DFT results

| Crystal | Case | Method | Remark | Result |
|---|---|---|---|---|
| InGaZnO₄ (amorphous, quench rate = 270 K/ps) | Ga atom (bonded to 5 O; 3.97 Å from the defect) at an O vacancy (charge 0; the missing O was bonded to 1 In, 1 Ga and 2 Zn; nearest metals Zn at 1.7 Å, Zn at 1.7 Å, Ga at 1.7 Å, In at 2.4 Å and In at 3.4 Å) | LAK on r2SCAN geometries | such values missed their lab check; a learned potential made the glass; includes a lasting rearrangement of the glass | quadrupole coupling C_Q of ⁷¹Ga -11.0 MHz |
| α-cristobalite SiO₂(101) at a coverage of 4.9 NH₂ nm⁻² | band of the C-H stretch of CH3 bonded to N (the lower in wavenumber of 2 such; one mode per cell) at the reacting site after the step N-H* + Hf(NEtMe)4 → N-Hf(NEtMe)3* + HNEtMe, 1.6 nm² surface cell | GGA-PBEsol | not checked against measurements; one of several forms of this termination; the product may have lower forms | infrared intensity (per cell, field normal to the surface) 59 km/mol |